Simulation summary

Crystal & Space group & Functional & Magnetic moment [μ_B/atom] \\
\hline
cesium uranium osmium oxide CsUOsO6 & Imma, no. 74 & DFT (r2SCAN) & 0.00 \\
strontium manganese plutonium oxide SrMnPuO6 & P-31c, no. 163 & r²SCAN+U & 0.56 \\